gas-phase dissociative electron attachment e⁻ + Ge(allyl)Cl3 → GeCl3 + allyl⁻ | B2GP-PLYP-D3(BJ)//ωB97X-D3(BJ) (remark: not checked against measurements) | 0 K thermochemical limit for the reaction: 2.28 eV
cubic IrAl (Pm-3m), Al vacancy at an APB lying on the (110) plane, shift vector 1/2[1-11], laterally offset from the ideal fault structure | RPBE on r²SCAN geometries (remark: not checked against measurements; the reference site may not be converged) | ΔE_seg (site adjacent to the fault plane, nearest position, negative = segregation favored): 1.583 eV | segregation energy at the lowest-energy site near the fault (negative = bound): 0.616 eV